Simulation summary

- AcFBrI, point defect V_Ac^0 in a sheet, 36-atom cell: DFT-PBEsol (remark: doubtful) ionization potential 6.45 eV